Calculated properties

Formula  Symmetry  System  Method  Result
monoclinic Co2Sn5  C2/c  -  r²SCAN  interband ε2 averaged over 800–2500 nm 36
tetragonal LiRu3Y4  P4/mmm  99Ru Mössbauer spectroscopy  r²SCAN  mean isomer shift δ with respect to metallic ruthenium -0.10 mm/s
monoclinic Au2CoLa6Pt  P2_1/c  -  r²SCAN  n(La 5d) per atom summed over filled states 2.2; occupied La 5d band center relative to the Fermi level -1.85 eV; n(La 4f) per atom summed over filled states 0.2; occupied La 4f band center relative to the Fermi level -1.86 eV; n(Co 3d) per atom summed over filled states 7.9; occupied Co 3d band center relative to the Fermi level -1.85 eV
monoclinic GaSbTe3  P2_1/m  -  r2SCAN+rVV10  dE_g/dP -162 meV/GPa; calculated bandgap volume deformation potential αV 3.05 eV; calculated logarithmic volume derivative of the minimum direct bandgap 3.28 eV; bulk modulus under hydrostatic loading 18.8 GPa
cubic Al2CTi6  Fm-3m  -  r²SCAN  ⟨q_Bader⟩(Ti) 0.85 e; ⟨q_Bader⟩(Al) -1.38 e; ⟨q_Bader⟩(C) -2.32 e
SrYRh6B4  Pmmm  -  r²SCAN  Sr 4d PDOS at EF (states/eV/Sr atom) 0.27; Y 4d PDOS at EF (states/eV/Y atom) 0.75; Rh 4d PDOS at EF (states/eV/Rh atom) 0.31; B 2p PDOS at EF (states/eV/B atom) 0.17
Pd12SiBi3  P4/mmm  -  r²SCAN  n(Bi 6p) per atom summed over filled states 3.0; occupied Bi 6p band center relative to the Fermi level -4.70 eV
rhombohedral AlBi2Ga  R3m  -  r2SCAN+rVV10  Ga-site Vzz -0.06 ×10²¹ V/m²; gallium electric field gradient (EFG) asymmetry parameter 0.00; magnitude of CQ(Ga) 0.245 MHz; highest-frequency Ga NQR line 0.123 MHz; Al-site Vzz 0.05 ×10²¹ V/m²; aluminum electric field gradient (EFG) asymmetry parameter 0.00
rhombohedral ClCsF6  R-3m  -  r2SCAN + SOC  spin splitting ΔEVB 0.00 meV; valence-band spin-splitting coefficient α 0.00 eV Å; CB spin splitting 0.00 meV; spin-splitting strength α in the conduction band 0.00 eV Å
orthorhombic CuPtSc  Cmcm  -  r²SCAN  Drude plasma frequency 4.63 eV; √⟨v_F²⟩ 5.65 ×10⁵ m/s; interconnect figure of merit ρλ 14.4 ×10⁻¹⁶ Ω m²; minimum plasma frequency 4.14 eV; largest principal value of ωp 5.17 eV; best-axis ρλ 11.4 ×10⁻¹⁶ Ω m²
tetragonal CaF2H2Rb2  I4/mmm  -  r²SCAN  ⟨q_Bader⟩(Rb) 0.86 e; ⟨q_Bader⟩(Ca) 1.54 e; ⟨q_Bader⟩(H) -0.75 e; ⟨q_Bader⟩(F) -0.88 e
triclinic KMnO4P  P-1  -  r2SCAN+U  n(K 3p) per atom summed over filled states 6.0; occupied K 3p band centre relative to the VBM -12.30 eV; n(Mn 3d) per atom summed over filled states 5.2; occupied Mn 3d band centre relative to the VBM -2.04 eV; n(P 3p) per atom summed over filled states 1.1; occupied P 3p band centre relative to the VBM -5.83 eV
triclinic In2S2Te2Zn  P1  -  r2SCAN+rVV10  bulk-to-shear modulus ratio 1.96; longitudinal sound velocity vL 3.47 km/s; transverse acoustic velocity 1.91 km/s; Debye sound velocity vD 2.13 km/s; Debye characteristic temperature 207 K; minimum lattice contribution to the thermal conductivity 0.43 W/m·K
monoclinic Pd8Ti2Y  C2/m  -  r²SCAN  formation energy -0.7 eV/atom
monoclinic Bi3Co  P2_1/c  -  r2SCAN+rVV10  Bader volume averaged over Co sites 12.9 Å^3; Bader volume averaged over Bi sites 30.7 Å^3
tetragonal Au4In3  I4/mmm  -  r²SCAN  Drude plasma frequency 6.04 eV; √⟨v_F²⟩ 10.2 ×10⁵ m/s; interconnect figure of merit ρλ 14.6 ×10⁻¹⁶ Ω m²; minimum plasma frequency 5.01 eV; largest principal value of ωp 6.49 eV; best-axis ρλ 12.9 ×10⁻¹⁶ Ω m²